{"compound": "reaction Ru(EtCp)* + O* → Ru(cyclo[C(CHCH3)CHCHCHCH])* + OH* on Ru(0001)", "method": "RPBE//rev-vdW-DF2", "remark": "this method puts whole depositions too far uphill", "energy of reaction with all species adsorbed separately [eV]": 1.54}